crystal; space group; case; method; remark; result
La₂Pt₃InGa₄; #115; neutral In-on-La antisite defect, simulation box of 30 atoms; PBEsol; -; electronic DOS in a window of about ±0.4 eV centered on the Fermi energy 0.518 states/eV per atom
Mg₆La₂Si₃; #157; neutral Mg monovacancy (7-fold site), simulation box of 66 atoms; AM05; doubtful; electronic DOS in a window of about ±0.4 eV centered on the Fermi energy 0.326 states/eV per atom
NiAs-type TiSe; P63/mmc; Hf substituting for Ti, 1 in 18; GFN1-xTB (tight binding); -; electronic DOS in a window of about ±0.4 eV centered on the Fermi energy 3.700 states/eV per atom
WPt₅; #65; neutral Pt monovacancy (site 1 of 3), simulation box of 36 atoms; PBEsol; -; electronic DOS in a window of about ±0.4 eV centered on the Fermi energy 0.841 states/eV per atom
calcium nickel nitride; #131; P incorporated on the N sublattice, 1 in every 8 substituted; HSE12; -; electronic DOS in a window of about ±0.4 eV centered on the Fermi energy 0.273 states/eV per atom
Mg₃Ni₂Ga; #227; Ge incorporated on the Ga sublattice, 1 in every 4 substituted; vdW-DF3-opt2; -; electronic DOS in a window of about ±0.4 eV centered on the Fermi energy 0.442 states/eV per atom
LaYBiTe; R3m; neutral Y vacancy, 52-atom cell; PBEsol; -; electronic DOS in a window of about ±0.4 eV centered on the Fermi energy 0.395 states/eV per atom
Au₄AgZn₂Al; #166; -; HISS; -; electronic DOS in a window of about ±0.4 eV centered on the Fermi energy 0.215 states/eV per atom
Ti₂ZnAl; #123; -; HISS; -; electronic DOS in a window of about ±0.4 eV centered on the Fermi energy 0.635 states/eV per atom
Mo₅Ru₈Co; #8; Pb incorporated on the Mo sublattice (next to 8 Mo and 4 Ru), 1 in every 15 substituted; PBEsol; -; electronic DOS in a window of about ±0.4 eV centered on the Fermi energy 0.969 states/eV per atom
Ba₂Cu₄SnGe₃; #21; -; r2SCAN+SOC; -; electronic DOS in a window of about ±0.4 eV centered on the Fermi energy 0.478 states/eV per atom
Ti₃NbGe₅Si₃; #3; Bi incorporated on the Ge sublattice (next to 4 Ge, 1 Nb, 5 Si and 4 Ti), 1 in every 15 substituted; optB88-vdW; -; electronic DOS in a window of about ±0.4 eV centered on the Fermi energy 0.347 states/eV per atom
LaGa₂; #227; Pb incorporated on the Ga sublattice, 3.12% Pb substitution; r2SCAN; -; electronic DOS in a window of about ±0.4 eV centered on the Fermi energy 0.488 states/eV per atom
Ba₂MgRuO₆; #225; Mn incorporated on the Ru sublattice, 1 in every 4 substituted; r2SCAN+rVV10; not the ground state; "electronic DOS in a window of about ±0.4 eV centered on the Fermi energy 0.402 states/eV per atom; spin polarisation in the vicinity of the Fermi level 75.41 %; total spin moment per cell 7 Bohr magnetons; highest spin magnetic moment among all atomic sites 2.432 Bohr magnetons"
SnTe2; P-3m1; neutral Te vacancy, 27-atom cell; PBEsol; doubtful; electronic DOS in a window of about ±0.4 eV centered on the Fermi energy 0.584 states/eV per atom
Ru₅Sn₇; #107; Si incorporated on the Sn sublattice (site 3 of 3), 1 in every 21 substituted; LDA; -; electronic DOS in a window of about ±0.4 eV centered on the Fermi energy 0.721 states/eV per atom
HfTi3Si4; Pmc21; neutral Ti vacancy (site 1 of 2), 32-atom cell; HSE06; -; electronic DOS in a window of about ±0.4 eV centered on the Fermi energy 0.341 states/eV per atom
Sc4Te4Se; P-1; -; r2SCAN-L; -; electronic DOS in a window of about ±0.4 eV centered on the Fermi energy 0.508 states/eV per atom
Sc₆ZrSe₈; #139; Te incorporated on the Se sublattice (6-fold site), 1 in every 16 substituted; PBEsol; -; electronic DOS in a window of about ±0.4 eV centered on the Fermi energy 0.539 states/eV per atom
Ba₃Ru₂BiO₉; #164; -; WC; -; electronic DOS in a window of about ±0.4 eV centered on the Fermi energy 0.582 states/eV per atom
Sr₂Pd₄Sn₃As; #115; neutral Sn-on-Pd antisite defect (site 2 of 3), simulation box of 30 atoms; HSE06; -; electronic DOS in a window of about ±0.4 eV centered on the Fermi energy 0.373 states/eV per atom
Cu2ZnGeS2Te2; Fmm2; neutral Zn-on-Te antisite, 32-atom cell; HSE06; -; electronic DOS in a window of about ±0.4 eV centered on the Fermi energy 0.050 states/eV per atom
NbWTe₄; #164; Bi incorporated on the W sublattice, 1 in every 6 substituted; HSE03; -; electronic DOS in a window of about ±0.4 eV centered on the Fermi energy 0.498 states/eV per atom
La6CoTe2; P31m; -; HSE06; -; electronic DOS in a window of about ±0.4 eV centered on the Fermi energy 0.818 states/eV per atom
HfCoAl₅; #123; neutral Al-on-Hf antisite defect, simulation box of 28 atoms; mBEEF; -; electronic DOS in a window of about ±0.4 eV centered on the Fermi energy 0.349 states/eV per atom
YGeBi; #63; neutral Y-on-Bi antisite defect, simulation box of 30 atoms; HSE06; -; electronic DOS in a window of about ±0.4 eV centered on the Fermi energy 0.342 states/eV per atom
Sc₄Pt₃Ag; #166; Ti incorporated on the Sc sublattice (8-fold site), 1 in every 16 substituted; HISS; -; electronic DOS in a window of about ±0.4 eV centered on the Fermi energy 0.453 states/eV per atom
La4SbSe2S; Imma; neutral Sb vacancy, 32-atom cell; HSE06; -; electronic DOS in a window of about ±0.4 eV centered on the Fermi energy 0.436 states/eV per atom
Pd5Se8; I-4m2; -; r2SCAN; -; electronic DOS in a window of about ±0.4 eV centered on the Fermi energy 0.404 states/eV per atom
Pd₇Ag₆; #166; -; r2SCAN; -; electronic DOS in a window of about ±0.4 eV centered on the Fermi energy 0.567 states/eV per atom
CuAuAgIn2; P3m1; -; r2SCAN; doubtful; electronic DOS in a window of about ±0.4 eV centered on the Fermi energy 0.240 states/eV per atom
Ta₈Ge₅; #166; Sn incorporated on the Ge sublattice (12-fold site), 1 in every 10 substituted; r2SCAN+SOC; -; electronic DOS in a window of about ±0.4 eV centered on the Fermi energy 0.548 states/eV per atom